First-principles data

formula	space group	system	theory	remark	result
Fe6AlSi5	Immm	(001) surface plane, slab thickness = 11.7 Å	PBEsol	-	density of electronic states g(E) within roughly 0.2 eV on either side of the Fermi level 0.743 states/eV per atom
Ti5TaCo6	-	slab cut parallel to the (010) plane, parent-cubic {110} orientation, thickness of about 12 Å, with replacement of the outermost cobalt by platinum	PBEsol	doubtful	density of electronic states g(E) within roughly 0.2 eV on either side of the Fermi level 1.027 states/eV per atom; electron spin polarization in an energy window around EF 9.08 %; largest atomic spin magnetic moment 0.686 Bohr magnetons
La3Zn2Al	P4/mmm	-	BEEF-vdW	-	density of electronic states g(E) within roughly 0.2 eV on either side of the Fermi level 1.090 states/eV per atom
Sc4Ir3	R-3m	(0001) surface plane, slab thickness = 21.9 Å	rev-vdW-DF2	-	density of electronic states g(E) within roughly 0.2 eV on either side of the Fermi level 0.563 states/eV per atom